Calculated properties

| formula | space group | system | method | remark | result |
|---|---|---|---|---|---|
| Cu1 O6 Se2 Sr1 | C2/c | - | r²SCAN and HSE06 | - | static relative permittivity 7.0 |
| Sr2RhRuO6 | R-3 | - | r2SCAN | - | V/N 12.1 Å³ per atom |
| B1 La3 O9 W1 | P63 | - | r2SCAN | - | theoretical electronic band gap E_g in the nonpolar reference state 3.59 eV |
| ordered MgSe0.8S0.2 | Immm | - | r2SCAN | - | formation enthalpy -1.50 eV/atom |
| Ge1 N1 Sc3 | Cmcm | - | r2SCAN | - | Drude plasma energy 3.4 eV; ⟨v_F²⟩^(1/2) 0.38 ×10⁶ m/s; electron–phonon coupling-weighted log-average phonon energy ħω_log 22 meV; Allen–Dynes root-mean-square phonon frequency ω_2 28 meV; λ⟨(ħω)²⟩ 240 meV²; phonon energy ħω where cumulative λ(ω) reaches λ/2 23 meV |
| Ba6Te3Se2S | C2/m | at 600 K | r²SCAN+rVV10 | - | frequency at 50% cumulative lattice thermal conductivity for 100 nm grains 44 1/cm; frequency at 90% cumulative lattice thermal conductivity for 100 nm grains 84 1/cm |
| B6 Ba7 O18 Ti1 | R-3 | at 600 K | r2SCAN | - | frequency at 50% cumulative lattice thermal conductivity for 100 nm grains 40 1/cm; frequency at 90% cumulative lattice thermal conductivity for 100 nm grains 267 1/cm |
| C8H6CdClN3O3S | P21 | - | r2SCAN | - | refractive index for light polarized along the b axis 1.639; refractive index for light polarized at θ = 49° from z and φ = 180° from x 1.645; refractive index for light polarized at θ = 41° from z and φ = 0° from x 1.849 |
| La1 O6 Ru1 Sr1 Zn1 | Pc | - | r2SCAN | without LO-TO splitting | ω_max(Γ) 711 1/cm |
| V2O3 | Iba2 | - | r²SCAN+U | - | √⟨u²⟩ per Cartesian component for V at 298 K 0.059 Å; √⟨u²⟩ per Cartesian component for O at 298 K 0.068 Å |
| delafossite SmCuO2 | - | - | HSE06 | - | high-frequency dielectric constant 4.10; refractive index n 2.02; Δn 0.136; reflectivity below the band gap 0.115; electronic contribution to the polarizability 7.99 Å³ per formula unit |
| H1 I1 Sr1 | P4/nmm | holes in the valence band | HSE06 with spin–orbit coupling | - | 600 K Seebeck coefficient when doped to 1e+18 carriers per cubic centimeter 551 μV/K; 600 K Seebeck coefficient when doped to 1e+19 carriers per cubic centimeter 354 μV/K; 600 K Seebeck coefficient when doped to 1e+20 carriers per cubic centimeter 173 μV/K; 600 K Seebeck coefficient when doped to 1e+21 carriers per cubic centimeter 62 μV/K |
| Al6 Fe1 | Cmcm | at 600 K | r2SCAN | - | cubic force at classical thermal amplitudes (% of harmonic) 23; percentage contribution of four-phonon processes to the scattering of heat-carrying phonons 16; off-diagonal contribution to lattice thermal conductivity in percent 27 |
| Ba1 S3 | P-421m | - | r²SCAN and r²SCAN+rVV10 | signs depend on the cell's orientation | Pockels coefficient r41 0.81 pm/V; Pockels coefficient r63 0.69 pm/V |
| Al5 Sb3 Te3 | Pmm2 | holes in the valence band | r²SCAN with spin–orbit coupling | The undoped crystal's own electrons and holes change the coefficient by 10 μV/K or more up to 10¹⁸ per cm³ at 900 K, and the second set's often at heavier doping and lower temperature too. Those values hang on the gap, and on giving electrons and holes the same relaxation time. r2SCAN usually makes a gap too narrow. HSE06 gives these bands a gap of 1.43 eV | 300 K Seebeck coefficient when doped to 1e+18 carriers per cubic centimeter 508 μV/K; 300 K Seebeck coefficient when doped to 1e+19 carriers per cubic centimeter 311 μV/K; 300 K Seebeck coefficient when doped to 1e+20 carriers per cubic centimeter 124 μV/K; 300 K Seebeck coefficient when doped to 1e+21 carriers per cubic centimeter 18 μV/K |
| Mg3 Mn1 N4 | Pmn21 | - | r2SCAN | - | phonon contribution to the Helmholtz free energy (T = 50 K) 77 meV atom⁻¹; phonon contribution to the Helmholtz free energy (T = 100 K) 76 meV atom⁻¹; phonon contribution to the Helmholtz free energy (T = 200 K) 70 meV atom⁻¹; phonon contribution to the Helmholtz free energy (T = 298 K) 58 meV atom⁻¹; phonon contribution to the Helmholtz free energy (T = 600 K) -14 meV atom⁻¹; phonon contribution to the Helmholtz free energy (T = 1000 K) -164 meV atom⁻¹ |